Calculated properties

monoclinic Pt₃Ga₅Si in C2/c was studied in r2SCAN, where its average QTAIM atomic volume of Pt equals 23.7 Å³, its average QTAIM atomic volume of Ga equals 13.9 Å³ and its average QTAIM atomic volume of Si equals 13.2 Å³.

monoclinic Fe₂V₂O₇ in C2/m was studied in HSE06, where its max abs(m) in Fe atomic spheres equals 3.46 Bohr magnetons.

Within r2SCAN, triclinic LaAg(SO₄)₂ in P1̄ is found to have a mh* (5° from a) of 9.8 m0, an effective mass of holes at 2° to the ac-plane normal of 33 m0 and a hole mass 6° off the ab-plane normal of 46 m0.

monoclinic BaSn₂GeBr₈ in P2/m was studied in r2SCAN+rVV10, where its energy separation ΔE to the next valence band equals 0.79 eV.

Within r2SCAN, tetragonal NaLuMo₂O₈ in I4̄ is found to have a r2SCAN-calculated gap in the absence of spin-orbit effects of 3.44 eV.

Within r2SCAN, tetragonal BaNiZn₂Ga in P4/mmm is found to have a principal EFG component Vzz at the Ga site of -15.9 ×10²¹ V/m², an electric field gradient asymmetry η at the gallium nucleus of 0.00, a magnitude of the Ga quadrupole coupling constant of 65.9 MHz and a frequency of the uppermost Ga NQR line of 32.9 MHz.

tetragonal MgMnSe₂ in P4̄m2 was studied in r2SCAN+rVV10 shifted to the HSE06 gap, where its n∞ equals 2.23, its electronic dielectric constant equals 4.98, its real part of the complex refractive index at 589 nm equals 2.35, its Δn (long-wavelength limit) equals 0.033, its birefringence (λ = 589 nm) equals 0.048 and its Vd equals 14.

tetragonal K₂SbF₆ in P4₂/mnm was studied in r2SCAN shifted to the HSE06 gap, where its n∞ equals 1.49, its electronic dielectric constant equals 2.22, its real part of the complex refractive index at 589 nm equals 1.39, its Δn (long-wavelength limit) equals 0.015, its birefringence (λ = 589 nm) equals 0.047 and its energy at which direct absorption first reaches 1 per micrometre equals 1.65 eV.

Within r2SCAN, the Mössbauer signal from 119Sn nuclei in trigonal Tl₂Rh₂SnS₆ in P3̄1m is found to have an isomer shift (IS) at the Sn site relative to CaSnO₃ or SnO₂ of 1.56 mm/s, a QS(Sn) of -0.65 mm/s, a principal EFG component Vzz at the Sn site of 7.88 ×10²¹ V/m² and an electric field gradient asymmetry η at the tin nucleus of 0.00.

triclinic Sb₂XeF₁₄ in P1̄ was studied in r2SCAN+rVV10, where its volume equals 14 Å^3/atom.

monoclinic SrInTaO₅ in C2/c was studied in r2SCAN, where its ∂Eg/∂p equals 79.7 meV/GPa, its theoretical derivative of the band gap with respect to ln V equals -6.01 eV, its theoretical slope of the minimum direct gap vs. ln(V/V0) equals -5.88 eV and its hydrostatic bulk modulus equals 75.5 GPa.

Within r2SCAN+U, tetragonal Cs₂BaU₂O₇ in I4/mmm is found to have a me* (DOS) of 8.2 m0, an effective density of states for electrons at T = 300 K of 5.9e+20 per cm³, an energy separation to the next conduction band of the same spin of 0.00 eV, a density of states effective mass of holes of 40 m0, a NV (300 K) of 6.3e+21 per cm³ and a VB1–VB2 splitting in the spin channel of the VBM of 0.00 eV.

orthorhombic Ti₃CoIr₂GaAl₂ in Amm2 was studied in r2SCAN, where its nearest-neighbour Co–Al distance equals 2.43 Å, its nearest-neighbour Co–Ga distance equals 2.44 Å, its nearest-neighbour Ir–Al distance equals 2.62 Å and its nearest-neighbour Ti–Ir distance equals 2.66 Å.

Within r2SCAN+rVV10, LiAuGa2Te4 in I-4 is found to have an ab-plane effective electron mass of 0.12 m0 and a conduction-band effective mass along c of 0.14 m0.

Within r2SCAN+U, Rb2Ni3RhF12 in R-3m is found to have a theoretical VBM–CBM gap of 0.0 eV.

Within r2SCAN+rVV10, monoclinic Tl₃LaSb₂Te₆ in C2/m is found to have an average QTAIM atomic volume of Tl of 32.0 Å³, an average QTAIM atomic volume of La of 24.0 Å³, an average QTAIM atomic volume of Sb of 25.7 Å³ and an average QTAIM atomic volume of Te of 41.0 Å³.

triclinic BaV₂(P₂O₇)₂ in P1̄ was studied in r2SCAN+U, where its stiffness matrix element C11 equals 160 GPa, its stiffness matrix element C12 equals 33.8 GPa, its stiffness matrix element C13 equals 15.8 GPa, its stiffness matrix element C22 equals 139 GPa, its stiffness matrix element C23 equals 15.9 GPa and its stiffness matrix element C33 equals 95.6 GPa.

Ti5Rh6Sn in Immm was studied in r2SCAN, where its electronic density of states N(EF) with SO coupling equals 0.50 per eV per atom.

hexagonal caesium lithium molybdate in P6₃ was studied in r2SCAN, where its CBM effective mass equals 8.30 m0.

HfZrCu6 in Pmm2 was studied in r2SCAN, where its average QTAIM atomic volume of Hf equals 13.2 Å³, its average QTAIM atomic volume of Zr equals 13.3 Å³ and its average QTAIM atomic volume of Cu equals 14.3 Å³.

Within r2SCAN, orthorhombic Sc₂Pd₃Si₂ in Pbam is found to have a R at λ = 450 nm of 46 %, a R at λ = 550 nm of 49 %, a R at λ = 633 nm of 52 % and a R at λ = 650 nm of 53 %.

Within r2SCAN, orthorhombic SrZnP in Pnma is found to have a Sr 4d partial density of states at the Fermi level per eV per Sr atom of 0.26, a Zn 3d partial density of states at the Fermi level per eV per Zn atom of 0.015 and a P 3p partial density of states at the Fermi level per eV per P atom of 0.56.

monoclinic Ba₈PdAu₂In in P2/m was studied in r2SCAN, where its nearest-neighbour Ba–Pd distance equals 3.15 Å, its nearest-neighbour Ba–Au distance equals 3.30 Å and its nearest-neighbour Ba–In distance equals 3.46 Å.

Within HSE06, rhombohedral SrSn₄Se₈ in R3̄m is found to have a theoretical fundamental gap including spin–orbit effects of 0.00 eV.